First-principles data

Formula	System	Theory	Remark	Highest filled level relative to the polar Pca21 phase's (aligned at the anions) [eV]	Lowest empty level relative to the polar Pca21 phase's (aligned at the anions) [eV]
O-deficient Sr-doped monoclinic Hf0.5Zr0.5O2 (P21/c), 3.12% of cations replaced by Sr, 1.56% of O sites vacant to balance the dopant and 1.56% more vacant and uncompensated	fully relaxed, single Zr16Hf15SrO62 SQS	HSE06 on r2SCAN+rVV10 geometries	not checked against measurements	0.33	-0.06
monoclinic ZrO2 (P21/c) alloyed with Zn and Mo at 6.25% and 6.25% of the metal sites, respectively	fully relaxed, single Zr28Zn2Mo2O64 SQS	HSE06 on r2SCAN+rVV10 geometries	not checked against measurements	-0.03	-0.05
tetragonal polymorph of ZrO2 (P42/nmc) with 12.5% of its cation sites taken by La and 6.25% by Mo	fully relaxed, single Zr26La4Mo2O64 SQS	HSE06 on r2SCAN+rVV10 geometries	not checked against measurements; the tetragonal cell is distorted, and is tetragonal only on average	-0.02	0.33
antipolar o-Hf0.5Zr0.5O2 (Pbca) with 18.8% Tb cation substitution compensated by 4.69% vacancies on the O sublattice	fully relaxed, single Hf13Zr13Tb6O61 SQS	HSE06 on r2SCAN+rVV10 geometries	not checked against measurements; the polar phase is strongly distorted; a more distorted form of the stress-free polar phase is lower; the antipolar phase is strongly distorted; a more distorted form of the stress-free antipolar phase is lower; 4f levels left out	0.02	0.11